Calculated properties

As vacancy in the interfacial region of pseudomorphic In0.5Ga0.5P on GaAs(001), 2.1-Å depth into GaAs relative to interface 1, bonded to 4 Ga atoms | HSE06 (remark: one site in one model; a metastable level; the defect moves or rebonds away from this site; includes a wider rearrangement of the stack; not converged with the cell's size; this method missed its lab check) | -2/-3 CTL relative to the GaAs VBM: 0.79 eV | CTL (-2/-3) depth below the GaAs CBM: 0.46 eV | -2/-3 CTL relative to the In0.5Ga0.5P VBM: 1.14 eV | CTL (-2/-3) depth below the In0.5Ga0.5P CBM: 0.62 eV
oxygen vacancy near the interface between HfO2 and Ga-terminated GaAs(001), 1.1 Å into the amorphous HfO2 from interface 2, the lower cation-terminated (001) face of GaAs against HfO2, at a site bonded to 1 Ga + 2 Hf | TASK (remark: one site in one model; a metastable level in HSE06; the same calculation in HSE06 missed its lab check) | +1/0 CTL relative to the GaAs VBM: 0.17 eV
As dangling bond (backed by two Ga and one As) with O in place of the As near the interface of Al2O3 on As-terminated GaAs(001), interface 2: GaAs(001)/Al2O3, lower GaAs face, As termination, 1.2 Å into GaAs | HSE06 (remark: one site in one model; one charge is only metastable; the defect moves or rebonds away from this site; this method missed its lab check) | +2/+1 CTL relative to the GaAs VBM: -0.36 eV